- clean surface of InGaZnO4 in the amorphous phase, In atom (bonded to 2 C and N, and to O of the surface) of intact adsorbed (3-dimethylaminopropyl)dimethylindium, surface coverage 0.86 nm⁻²: PBEsol ΔSCF on r²SCAN+rVV10 geometries (remark: its lab check passed, but had no case like this; one small patch, and a learned potential made the glass; partly dissociated, with a bond stretched by over 18%; its calibration, in a metal, may not carry over; at best metastable, as a reacted form is lower) core-level In 3d5/2 binding energy (from the vacuum level of the adsorbate-free surface, calibrated to one measured line) 450.66 eV
- clean bixbyite In2O3(111) surface, surface In atom (bonded to 5 O, and to S of the adsorbate; 0.8 Å below the adsorbate-free surface's top heavy atom; one of 2 alike) beside reacted EtSH (split into C2H5S (on In) and H (on O)), surface coverage 0.56 nm⁻²: HSE06 ΔSCF on r²SCAN+rVV10 geometries (remark: its lab check passed, but had no case like this; its calibration, in a metal, may not carry over; other products may be lower) core-level In 3d5/2 binding energy (from the vacuum level of the adsorbate-free surface, calibrated to one measured line) 449.41 eV